{"formula": "RuRh5", "sg": "Cmmm", "xc": "r2SCAN", "minimum ruthenium–rhodium bond distance d_min [angstrom]": 2.65, "Rh–Rh nearest-neighbor distance [angstrom]": 2.66}
{"formula": "ZnAg2NaF6", "sg": "P21/c", "xc": "r2SCAN", "minimum zinc–fluorine bond distance d_min [angstrom]": 1.99, "minimum sodium–fluorine bond distance d_min [angstrom]": 2.21, "minimum silver–fluorine bond distance d_min [angstrom]": 2.23}
{"formula": "NbP3O9", "sg": "Cc", "xc": "r2SCAN", "mean local plus induced spin moment per Nb atom [Bohr magnetons]": 2}
{"formula": "TiCoP", "sg": "Pnma", "xc": "r2SCAN", "3d-projected electron count per Ti site in the occupied bands": 3.1, "centre of gravity of the occupied Ti 3d states with respect to the Fermi energy [eV]": -2.51, "3d-projected electron count per Co site in the occupied bands": 8.0, "centre of gravity of the occupied Co 3d states with respect to the Fermi energy [eV]": -2.23, "3p-projected electron count per P site in the occupied bands": 3.8, "centre of gravity of the occupied P 3p states with respect to the Fermi energy [eV]": -5.27}
{"formula": "Ag7SbTe6", "sg": "R3", "xc": "r²SCAN+rVV10", "average partial charge on silver by Bader partitioning [e]": 0.15, "average partial charge on antimony by Bader partitioning [e]": 0.62, "average partial charge on tellurium by Bader partitioning [e]": -0.28}
{"formula": "BiPd8Sb2", "sg": "P-1", "xc": "r2SCAN", "formation energy [eV/atom]": -0.4}
{"formula": "IrNi2YB", "sg": "P4/mmm", "xc": "r2SCAN", "reflectance (λ = 450 nm) [%]": 46, "reflectance (λ = 550 nm) [%]": 51, "reflectance (λ = 633 nm) [%]": 53, "reflectance (λ = 650 nm) [%]": 52}
{"formula": "Ni3Ba2Ge2", "sg": "Pmma", "xc": "r2SCAN", "average partial charge on barium by Bader partitioning [e]": 1.08, "average partial charge on nickel by Bader partitioning [e]": -0.30, "average partial charge on germanium by Bader partitioning [e]": -0.63}
{"formula": "Al5Pd4Sr2", "sg": "Pnma", "xc": "r2SCAN", "strontium 4d density of states at the Fermi energy per eV per strontium atom": 0.35, "palladium 4d density of states at the Fermi energy per eV per palladium atom": 0.15, "aluminum 3p density of states at the Fermi energy per eV per aluminum atom": 0.33}
{"formula": "RbSm3F10", "sg": "Fm-3m", "xc": "HSE06", "remark": "4f levels left out", "calculated smallest direct gap [eV]": 9.00}
{"formula": "In2FeO4", "sg": "I41/amd", "xc": "HSE06", "calculated band-gap energy [eV]": 0.9}
{"formula": "Re2La3O9", "sg": "P-1", "xc": "r2SCAN", "∂E_g/∂p [meV/GPa]": -2.1, "calculated bandgap volume deformation potential α_V [eV]": 0.30, "calculated V(∂E_g^dir/∂V) [eV]": 0.33, "bulk modulus (K) [GPa]": 143}
{"formula": "Ir2RuV3", "sg": "P4/mmm", "xc": "r2SCAN", "unscreened free-electron (Drude) plasma energy [eV]": 5.82, "lowest bare plasma energy over all polarisations [eV]": 4.23, "ħω of the lowest plasmon [eV]": 12.24, "solar absorptivity of the opaque material [%]": 36, "visible transmittance T_vis at a film thickness of 10 nm [%]": 10, "spectral width of the hyperbolic regime [eV]": 0.00}
{"formula": "CuPd4Sr2Sb3", "sg": "P-4m2", "xc": "r2SCAN", "5p-projected electron count per Sb site in the occupied bands": 3.8, "centre of gravity of the occupied Sb 5p states with respect to the Fermi energy [eV]": -3.22}
{"formula": "Ce2NI3", "sg": "C2/m", "xc": "r²SCAN+rVV10 shifted to the HSE06 gap", "calculated absorption onset energy minus bandgap [eV]": 0.03, "energy at which direct absorption first reaches 10 per micrometre [eV]": 1.62, "coefficient of direct absorption for 589 nm light [per μm]": 12, "ideal solar cell efficiency η (thickness L = 0.5 μm, direct absorption) [%]": 29.4}
{"formula": "GaAu3Th2", "sg": "Pmm2", "xc": "r2SCAN", "minimum gold–gallium bond distance d_min [angstrom]": 2.63, "Au–Au nearest-neighbor distance [angstrom]": 2.78, "minimum thorium–gold bond distance d_min [angstrom]": 3.17}